Within r²SCAN+rVV10, Cl2F2Sn (P-1, #2) is found to have an E_f of -1.94 eV atom⁻¹. Hf2MnRu (P4/mmm) was studied in DFT (r2SCAN), where its bare Drude plasma energy equals 4.77 eV, its smallest principal Drude plasma energy ħω_p equals 4.70 eV, its energy of the lowest-lying plasmon equals 16.54 eV, its percentage of solar radiation absorbed by an opaque slab equals 45 %, its T_vis of a 10 nm film equals 28 % and its hyperbolic window width equals 0.00 eV. Within DFT (r2SCAN), the calcium iron silicide CaFeSi2 (P2_1/m, #11) is found to have an orbital-resolved DOS at EF for Ca 3d (eV⁻¹ per Ca atom) of 0.25, an orbital-resolved DOS at EF for Fe 3d (eV⁻¹ per Fe atom) of 0.80 and an orbital-resolved DOS at EF for Si 3p (eV⁻¹ per Si atom) of 0.20. Within DFT (r2SCAN), K4W2O6S2·3H2O (C2/c, #15) is found to have an energy offset between the first and second valence bands of 0.00 eV. Within r²SCAN+U+rVV10, VNCl4 (P-1) is found to have an energy offset between the first and second valence bands of 0.06 eV. the cesium palladium technetium oxide CsPdTc2O8 (C2/m, #12) was studied in DFT (r2SCAN), where its valence-band effective DOS at 300 K equals 3.1e+20 per cm³, its VB1–VB2 splitting in the spin channel of the VBM equals 1.12 eV and its absolute energy difference between the majority- and minority-spin VBMs equals 0.43 eV. Within r²SCAN + SOC, the V-Rh-Au compound VRh2Au2 (I4/mmm, #139) is found to have a local orbital moment on V for spin quantisation along the c axis of 0.008 μ_B, a local orbital moment on Rh for spin quantisation along the c axis of 0.001 μ_B, a μ_orb of V (spins ∥ a) of -0.001 μ_B and a μ_orb of Rh (spins ∥ a) of 0.008 μ_B. Within DFT (r2SCAN), the silver palladium fluoride Ag4PdF7 (P1, #1) is found to have an incompressibility of 65 GPa. Within DFT (r2SCAN), Sr2IrPt3Si4 (P-4m2) is found to have a mean Sr Bader volume of 16.4 Å^3, a mean Ir Bader volume of 22.7 Å^3, a mean Pt Bader volume of 24.3 Å^3 and a mean Si Bader volume of 12.8 Å^3. Within r²SCAN + SOC, In2Li2Se6Si (Cc, #9) is found to have a valence-band spin splitting of 6 meV, an α (VB spin splitting) of 0.12 eV Å and a conduction-electron spin splitting of 0.00 meV. Within r²SCAN+U, NiO4S (Pmn2_1, #31) is found to have a site-averaged Ni spin moment (incl. induced contributions) of 2 μ_B. LaCuAl11 (C2/m) was studied in DFT (r2SCAN), where its density of electronic states at εF equals 0.41 per eV per atom.